reaction RhCp(CO)2* → Rh(CO)2* + (Cp)* on Rh(211) precovered with 7.9 O per nm², surface cell area 1.78 nm² / rev-vdW-DF2 (remark: the layer rearranges into a higher form than its reference, and a lower one may exist) / Rh-C distance in the transition state (breaking bond) 2.92 Å / magnitude of the transition state's imaginary frequency (rigid slab) 41 cm-1 / net Bader charge on the adsorbate in the transition state 0.05 e / zero-point correction to the forward barrier 0.04 eV